First-principles data

- (110)-oriented Ni8Sb surface (#139), film 10.6 angstroms in thickness: HSE density of states within about 0.2 eV of the Fermi level 0.280 states/eV per atom, spin polarisation near the Fermi level 0.56 %, largest spin moment on one atom 0.894 μB
- EuZn2 (Imma): GGA-PBEsol volume 20.6 Å³ per atom